HSE06 run on anatase TiO2 (I41/amd), Co on Ti's site, charge +2, spin 3/2, about C1 symmetry, nucleus: Ti with 6 O at 1.86 to 2.32 Å, 3.13 Å from the atom with the most spin (remark: hardly checked against measurements for such a metal; a lower, rearranged state exists) finished: smallest-magnitude principal value of the ⁴⁷Ti hyperfine tensor = 0.82 MHz, intermediate-magnitude principal value of the ⁴⁷Ti hyperfine tensor = 1.03 MHz, ⁴⁷Ti principal hyperfine coupling constant (largest in magnitude) = 1.10 MHz, a_iso^core(⁴⁷Ti) = -0.25 MHz
HSE06 run on tetragonal strontium titanium trioxide, Ti-site Rh, charge 0, spin 1/2, about C1 symmetry, nucleus: Ti with 6 O at 1.87 to 2.04 Å, 3.95 Å from the atom with the most spin (remark: hardly checked against measurements for such a metal; some of the distortion may be the host's own) finished: smallest-magnitude principal value of the ⁴⁷Ti hyperfine tensor = 0.74 MHz, intermediate-magnitude principal value of the ⁴⁷Ti hyperfine tensor = 0.74 MHz, ⁴⁷Ti principal hyperfine coupling constant (largest in magnitude) = 0.80 MHz, a_iso^core(⁴⁷Ti) = -0.16 MHz
HSE06 run on magnesium monoxide (Fm-3m), complex of Mg-site Al and Mg-site Ti, charge 0, spin 3/2, about C2v symmetry, nucleus: Ti with 6 O at 2.23 to 2.24 Å, part of the defect and with the most spin (remark: transition-metal guests' couplings missed their lab check; much of the isotropic part may be the PAW potential's error; the orbital term is left out, and may be large) finished: smallest-magnitude principal value of the ⁴⁷Ti hyperfine tensor = 24.0 MHz, intermediate-magnitude principal value of the ⁴⁷Ti hyperfine tensor = 26.6 MHz, ⁴⁷Ti principal hyperfine coupling constant (largest in magnitude) = 27.2 MHz, a_iso^core(⁴⁷Ti) = 39.3 MHz